Computed values

In3Ga5Al2P6As4 (space group C2) by DFT (LDA) (remark: doubtful: it includes the strain energy of another functional's geometry) → energy of mixing ΔE_mix (reference states: In4AlP3As2 and Ga4AlP3As2, both in space group I-4m2) 10.65 meV atom⁻¹